Compound & Theory & Remark & Atomic exchange rate per path, adatom with surface atom, at 25 °C [s⁻¹] & Atomic exchange rate per path, adatom with surface atom, at 100 °C [s⁻¹] & Atomic exchange rate per path, adatom with surface atom, at 250 °C [s⁻¹] & Atomic exchange rate per path, adatom with surface atom, at 400 °C [s⁻¹] \\
\hline
isolated iridium adatom on the (100) surface of copper subjected to 1.5% tensile biaxial strain & transition-state theory on PBEsol with r²SCAN+rVV10's prefactor & not checked against measurements; the prefactor is assumed, and may be tenfold off & 11000 & 560000 & 4.8e+07 & 5.6e+08 \\